amorphous HfO2 with 6.7 OH per nm², full inhibitor layer of trimethylamine (bound by NMe3 → NMe3*), 1.19 nm² cell, 1.7 molecules per nm² by rev-vdW-DF2//r2SCAN+rVV10 (remark: r2SCAN+rVV10 missed its lab check on layers' densities and losses; one more molecule would fit; one patch of a glass that a learned potential made; this layer may not form) → average reaction energy per molecule -0.78 eV, reaction energy for refilling the vacancy left by the most weakly bound molecule -0.56 eV
[Ce(SO4)2(OH)(H2O)3]− in water, distorted dodecahedral, singlet, ligand bound by 4 sulfuryl O; ligand, in any protonation state: sulfate by B3LYP-D4/C-PCM with no outer waters → length of the O–H bond to the most positive H atom 0.971 angstrom, zero-point energy (ZPE) 305.9 kJ/mol, coordination number of cerium 8
low-density a-InGaZnO4 model with ρ = 5.53 g·cm⁻³, Ga atom (bonded to 4 O; 2.89 Å from the defect) at an O vacancy (charge +2; the missing O was bonded to 2 Ga and 2 Zn; nearest metals Zn at 2.1 Å, Ga at 2.3 Å, Ga at 2.4 Å, Zn at 2.4 Å and Ga at 2.9 Å) by LAK on r2SCAN geometries (remark: such values missed their lab check; a learned potential made the glass) → C_Q (e²qQ/h) of ⁷¹Ga -20.2 MHz
amorphous Al2O3 with 7.2 OH per nm², reaction [C5H7O2]* + Mo(NtBu)2(NMe2)2 → NMe2* + [C5H7O2]Mo(NtBu)2(NMe2) (Mo(NtBu)2(NMe2)2 = bis(tert-butylimido)bis(dimethylamido)molybdenum) at a full inhibitor layer of acetylacetone (enol) (bound by Hacac + OH* → C5H7O2* + H2O; 3.6 per nm²), 1.11 nm² cell by r2SCAN+rVV10 (remark: not checked against measurements; a lower path may exist; crowded by its periodic images; from a constrained structure, not a true saddle; one patch of a glass that a learned potential made; the slab has a lower form) → activation barrier relative to the adsorbed state 6.13 eV
Tl-doped Ge (Fd-3m, 3.12 at.% substitutional Tl, 1.4×10²¹ cm⁻³), periodic dopants in the neutral charge state, undoped r2SCAN lattice vectors, spin-orbit effects omitted, bottom of the conduction band taken at L by DFT-r2SCAN (remark: the same calculation in HSE06 missed its lab check) → increase in the optical absorption threshold energy 0.727 eV, optical effective mass of the valence-band holes 0.315 m_0, unscreened Drude plasma energy 2.45 eV
shorted metal-ferroelectric-metal structure of Pca2_1 Hf0.5Zr0.5O2(001) with O-terminated RuO2(100) as top and bottom electrodes, 8 cation planes thick, ordered alloy, rutile RuO2 strained to fit the film, abrupt single-domain model, polarization counted from cubic fluorite, polarized from bottom to top, with one O moved from the film's outermost layer into the electrode at the top interface, one per 79 Å², neutral cell, planes counted from the interface that the polarization points away from by r2SCAN+rVV10 (remark: not checked against measurements; the moved atom left the layer that it was put in; the defect is spread over several sites; the film became distorted at an interface) → band shift due to the defect at cation plane 7, relative to E_F -0.27 eV, band shift due to the defect at cation plane 8, relative to E_F -0.26 eV
clean Cu(111), reaction TaCl5 → TaCl4* + Cl*, lateral cell area: 0.88 nm² by r2SCAN+rVV10 → Bader charge of the reacting Cu atom at the transition state 0.13 e, Bader charge of the reacting Ta atom at the transition state 2.12 e, Bader charge of the reacting Cl atom at the transition state -0.58 e
bare Ru(0001), reaction HfI4 → HfI3* + I* at a full inhibitor layer of pyridine (bound by pyridine → pyridine*; 2.5 per nm²), less one molecule per cell,, 1.57 nm² cell, gas at 10 Pa by transition-state theory on rev-vdW-DF2//r2SCAN+rVV10 (remark: not checked against measurements; other bonds change too; the inhibitors move aside, over an unknown barrier; with estimated vibrations) → Arrhenius activation energy for reaction from the adsorbed state (250 °C) 0.22 eV, log10(k/s⁻¹) from the adsorbed state at 250 °C 11.0, log10 of the rate constant of the reverse reaction in s⁻¹ at 250 °C 11.7, log10 of the site-normalized forward reaction rate in s⁻¹ at 250 °C, treating the reaction as irreversible 3.9
wurtzite AlN alloyed with Li and Ti at 4.17% and 8.33% of the cation sites, respectively, σ = 0, monodomain, single SQS configuration, Al42Ti4Li2N48 by r2SCAN+rVV10 (remark: not checked against measurements) → piezoelectric coefficient e33 1.64 C/m2, piezoelectric coefficient e31 -0.57 C/m2, piezoelectric coefficient e15 -0.27 C/m2, thin-film piezoelectric stress constant e31,f (clamped) -1.14 C/m2
SiCl adlayer on Si-terminated NbSi2(10-12), simulation cell of 1.53 nm² in the surface plane by RPBE//rev-vdW-DF2 (remark: not checked against measurements; the surface itself rearranges; at best metastable in rev-vdW-DF2) → ΔE_f per adsorbate at θ = 11.1 nm⁻² (ref. SiH4(g), HCl(g), H2(g)) -0.23 eV
silica (P3_121), α-quartz, uniaxial compression along [0001], all other stress components relaxed by DFT-r2SCAN → transverse strain ε_⊥ orthogonal to [2-1-10] and the load under an applied compressive strain of 12% 4.1 %
planar-constrained hexagonal h-GaN with 8.33% of the cations replaced by Ca and 8.33% by Hf, σ = 0, single SQS configuration, Ga40Ca4Hf4N48 by DFT-PBEsol (remark: the same calculation in HSE06 missed its lab check) → theoretical band gap (counting any defect levels) 1.19 eV
N–Bi pair (neutral atoms, isolated), lowest-lying state found, measured from the free-atom dissociation limit by scalar-relativistic Hartree-Fock (remark: not checked against measurements; lacks spin-orbit coupling, which matters here) → interatomic potential energy U(r) at r = 0.8 Å 198.4 eV, interatomic potential energy U(r) at r = 0.9 Å 126.2 eV, interatomic potential energy U(r) at r = 1 Å 82.21 eV, interatomic potential energy U(r) at r = 1.1 Å 53.35 eV, interatomic potential energy U(r) at r = 1.2 Å 33.61 eV, interatomic potential energy U(r) at r = 1.3 Å 20.70 eV
β-Si3N4 (P63/m), Cr on Si's site, neutral, 2 unpaired electrons, 1e20 defects/cm³, 300 K, relaxation-time approximation by HSE06 (partly with r2SCAN force constants) + T-matrix and Boltzmann transport (remark: the same calculation in r2SCAN missed its lab check; leaves out scattering by the defect's spin or reorientation; this method makes the pure crystal's conductivity far too high) → frequency below which phonons contribute 50% of κ_L 3.4 THz, MFP below which phonons contribute 50% of the lattice thermal conductivity 420 nm
wurtzite Al0.75Sc0.25N alloyed with Ca and Hf at 4.17% and 4.17% of the cation sites, respectively, σ = 0, single SQS configuration, Al32Sc12Hf2Ca2N48 by DFT-HSE06 (remark: not checked against measurements) → a-axis lattice constant 3.273 angstrom, lattice constant c 5.022 angstrom
the reaction Zn(C2H5)2(g) + 1/2 [RhCl(CO)2]2(g) → Rh(s) + Zn(C2H5)Cl(g) + 1/2 C2H4(g) + 1/2 C2H6(g) + 2 CO(g) by optB88-vdW//rev-vdW-DF2 (remark: this method missed its lab check, putting depositions too far uphill) → electronic energy of reaction 0.63 eV, Gibbs reaction energy at 200 °C, all gases at 1 bar each -1.18 eV, Gibbs reaction energy at 300 °C, all gases at 1 bar each -1.52 eV, Gibbs reaction energy at 400 °C, all gases at 1 bar each -1.86 eV
tungsten carbide (P-6m2), manganese diffusing by the vacancy mechanism, on the W sublattice, in a pair with one W vacancy by optB86b-vdW on r2SCAN geometries → μ(Mn) at the transition state 0.9 μ_B
amorphous indium gallium zinc oxide with an atomic ratio of In:Ga:Zn = 2:1:2, O vacancy (charge +1; the missing O was bonded to 2 Ga and 1 Zn; nearest metals Ga at 1.7 Å, Zn at 2.0 Å, Ga at 2.3 Å, Zn at 3.0 Å and In at 3.1 Å) by DFT-HSE06 (remark: not checked against measurements; a learned potential made the glass; it may ionize in a larger cell) → relative energy referenced to the average of the two adjacent charge states (if positive, not stable at any Fermi level) 0.55 eV
an O vacancy near the interface of amorphous Al2O3 on amorphous InGaZnO4, 0.2 Å into the amorphous InGaZnO4 from interface 1, at a site bonded to 1 Al + 1 Ga + 1 Zn by DFT-HSE06 (remark: one site in one model; a metastable level; the glass itself may hold the carrier; this method missed its lab check; includes rebonding) → vertical defect level above the valence band edge of amorphous InGaZnO4, charge state 0 to +1 0.85 eV, E_rel (q: 0 → +1, after the vertical transition) 1.27 eV, configuration coordinate displacement ΔQ for the +1/0 transition 4.6 amu^½ Å
Ruddlesden-Popper Sr3Ti2O7 with 1 K for Sr and 1 Ta for Ti in 2 formula units, lowest arrangement found, stress-free, space group Amm2, the ideal Ruddlesden-Popper cell's axes a ≤ b by PBEsol on r2SCAN+rVV10 geometries (remark: not checked against measurements) → average potassium Born charge along a 1.11 e, mean potassium dynamical effective charge along the b axis 1.11 e, mean cc component of the Born effective charge tensor of K 1.41 e, average strontium Born charge along a 2.46 e, mean strontium dynamical effective charge along the b axis 2.46 e, mean cc component of the Born effective charge tensor of Sr 2.64 e
bixbyite yttrium oxide, fluorine dopant on an oxygen site (F_O), charge 0, spin 1/2, about C1 symmetry, nucleus: Y with 6 O at 2.24 to 2.37 Å, 3.72 Å from the atom with the most spin by r2SCAN on HSE06 geometries (remark: hardly checked against measurements for such a metal; this charge is never the stable one; the orbital term is left out, and may be large; the isotropic part lacks core polarization) → A_iso(⁸⁹Y) -18.4 MHz, A_dip(⁸⁹Y) (A∥ = A_iso + 2A_dip) -2.85 MHz
gaseous GeFBr2⁺, singlet, cation of: dibromofluorogermyl radical by ωB97X-D3(BJ) → internuclear separation R(Ge–F) 1.678 angstrom, central atom–ligand distance d(Ge–Br) 2.173 angstrom, θ(Br–Ge–Br) 128 °, Br-Ge-F bond angle 116 °
elementary step MoOCl4* → MoCl4* + O* on O-covered Mo(110) with 10.7 preadsorbed O atoms per nm², simulation cell of 1.12 nm² in the surface plane by harmonic transition-state theory on rev-vdW-DF2 (remark: this method missed its lab check on clean surfaces' barriers; the layer has a lower arrangement that the search missed; the barrier may be far too high, as the path may not begin at the reactant's lowest pose; the layer rearranges into a higher form than its reference, and a lower one may exist; may be too fast, as any rise to the separated fragments isn't counted) → log10(reaction probability per collision from the gas) at 300 °C, site blocking by the layer ignored 0.0
SiCl3N(CH3)2_ad → SiCl2N(CH3)2_ad + Cl_ad on TiSi2(021) (C49 phase, Si termination, axes b > c > a) by harmonic transition-state theory on RPBE//rev-vdW-DF2 → log10 of the reverse rate constant in s⁻¹ at 300 °C, per site at unit coverages -1.4, log10 of the reactive sticking coefficient at 300 °C -19.0
amorphous MoO3, OH coverage 4.1 nm⁻² (native MoOx model), reaction O-H* + MoCl5 → O-MoCl4* + HCl at a full inhibitor layer of 3-hexyne (bound by hexyne + H* → C6H11*; 2.7 per nm²), less one molecule per cell,, 1.46 nm² slab cell, gas phase at 10 Pa by transition-state theory on HSE06-D3(BJ)//r2SCAN+rVV10 (remark: not checked against measurements; from a constrained structure, not a true saddle; one patch of a glass that a learned potential made; the constraint may raise the top; the products lie above the transition state; with estimated vibrations) → log10 of the net turnover frequency in s⁻¹ at 250 °C, neglecting competing reactions -1.9, log10 of the net turnover frequency in s⁻¹ at 400 °C, neglecting competing reactions -1.6, log10 of the net turnover frequency in s⁻¹ at 550 °C, neglecting competing reactions -1.3
Si-C bond breaking in the Si(OH)F2-CH2SiH3 model cluster for SiC or SiCO (etch species: OH⁻, solvent: water), extra explicit waters: 3, etchant: 1 M, mechanism: associative by DLPNO-CCSD(T)/CBS//B3LYP-D4 plus ωB97M-V/SMD solvation (remark: this method missed its lab check) → reactant-complex free energy at 25 °C, referenced to the free reactants -30.7 kJ/mol, Gibbs energy change at 25 °C on going from the separated reactants to transition state 1 (Si-O formation accompanied by 2 H transfers) 35.5 kJ/mol, ΔG_IM relative to the sum of the isolated reactants (adduct intermediate, T = 25 °C) -36.2 kJ/mol, ΔG‡(TS2) with respect to the separated reactants for Si–C scission with H transfer at 25 °C 92.1 kJ/mol, ΔG of the product complex vs. separated reactants (25 °C) -113.5 kJ/mol
Ge-substituted Hf0.5Zr0.5O2 with the tetragonal P42/nmc structure and an Ge cation fraction of 3.12%, σ = 0, single SQS configuration, Zr16Hf15GeO64 by DFT-r2SCAN (remark: not checked against measurements) → theoretical band gap (counting any defect levels) 4.79 eV
gaseous Ta(SH)2, name: bis(sulfanyl)tantalum by binary-encounter-Bethe (BEB) theory on Hartree-Fock orbitals with an ωB97M-V threshold (remark: not checked against measurements; Hartree-Fock's electronic state may differ from DFT's; a ground state's spin is unsure) → total cross section for ionization by electron impact at 50 eV 13.1 Å², total cross section for ionization by electron impact at 70 eV 13.1 Å², total cross section for ionization by electron impact at 100 eV 12.3 Å², total cross section for ionization by electron impact at 200 eV 9.22 Å², total cross section for ionization by electron impact at 500 eV 5.20 Å², total cross section for ionization by electron impact at 1000 eV 3.10 Å²
monoclinic ZrO2 (P21/c), Re on Zr's site, net spin 1 μB at charge -2 and 0 μB at charge -3 by r2SCAN + one-dimensional multiphonon theory with HSE06 coupling (remark: one charge is never the lowest (negative U); the spin is unsure; a lower electronic state was found; one vibration describes it poorly; such values missed their lab check badly, and real capture can be far faster) → electron capture cross section by direct multiphonon emission at 300 K for the defect in charge state -2 8.2e-22 cm²
initially bare Al(110), after adsorbing 6.7 N per nm², reaction N(g) → N(surface), 0.90 nm² cell by rev-vdW-DF2//r2SCAN+rVV10 (remark: r2SCAN+rVV10 missed its lab check; a rebuilt layer, which a real surface needn't reach) → ΔE_r averaged over coverage from 0 to this value -6.94 eV
gas-phase dissociative ionization e⁻ + PhCN → Ph⁺ + CN + 2 e⁻, parent molecule: benzonitrile by ωB97M-V//ωB97X-D3(BJ) → thermodynamic threshold energy at 0 K 14.10 eV
clean Co(0001), surface Co atom (bonded to 9 Co, and to Cl of the adsorbate; level with the adsorbate-free surface's top heavy atom; one of 3 alike) beside the adsorbed product of the step HfCl4 → HfCl3* + Cl*, 1.19 nm⁻² coverage by PBEsol ΔSCF on r2SCAN+rVV10 geometries (remark: its lab check passed, but had no case like this; the product may have lower forms; about the mean of a spin-split line) → Co 2p3/2 BE shift from the substrate signal -0.20 eV